Simulation summary

When trigonal Ag1 F6 Li1 Rh1 [P-31c, No. 163] is calculated with HSE06, the sizes of the largest moments within atomic spheres (Rh) is 0.51 μB and the sizes of the largest moments within atomic spheres (Ag) is 0.15 μB.
We ran HSE06 on trigonal Al2 Hf1 O9 Sr3 [P-3m1, No. 164] and found that its sizes of the largest moments within atomic spheres (O) is 0.38 μB.
When cubic Al1 O6 Rh1 Sr2 [Fm-3m, No. 225] is calculated with HSE06, the sizes of the largest moments within atomic spheres (Rh) is 0.93 μB and the sizes of the largest moments within atomic spheres (O) is 0.11 μB.
We ran HSE06 on La2Co2O7 [I-4] and found that its sizes of the largest moments within atomic spheres (Co) is 2.44 μB and its sizes of the largest moments within atomic spheres (O) is 0.15 μB.
When rhombohedral Ag3 Se8 Sn3 [R-3m, No. 166] is calculated with HSE06, the sizes of the largest moments within atomic spheres (Ag) is 0.19 μB.
We ran HSE06 on triclinic Cs2 N4 Ni1 O12 [P-1, No. 2] and found that its sizes of the largest moments within atomic spheres (Ni) is 1.71 μB.
We ran HSE06 on orthorhombic Fe5 O14 Sr5 [Pmmm, No. 47] and found that its sizes of the largest moments within atomic spheres (Fe) is 3.68 μB and its sizes of the largest moments within atomic spheres (O) is 0.13 μB.
When monoclinic Br6 Li1 Rb2 Ti1 [C2/m, No. 12] is calculated with HSE06, the sizes of the largest moments within atomic spheres (Ti) is 0.86 μB.